Calculated properties

compound & symmetry & functional & density of electronic states g(E) within roughly 0.4 eV on either side of the Fermi level [states/eV per atom] \\
\hline
Sc$_{6}$InAl$_{5}$ intermetallic & Immm, orthorhombic & mBEEF & 0.485 \\